First-principles data

Formula	Space group	Method	Formation energy per atom [eV/atom]
Ag2CdHfS2Te2	Fmm2, no. 42	DFT-r2SCAN	-0.64